First-principles data

Co5 Cu3 [P-6m2, no. 187] | PW91 | net moment: 1.0 μB/atom
FeSO4 [Pnma] | PBE+U | net moment: 0.0 μB/atom
Sr2FeTaO6 [P4/mmm] | r2SCAN | net moment: 0.5 μB/atom
Br1 Cr1 O1, free-standing 2D crystal | HSE06 | net moment: 1.0 μB/atom